Simulation summary

Compound, Symmetry, Functional, Bulk modulus B [GPa]
C22H25Br2NO2S2Sn, P-1, rVV10, 10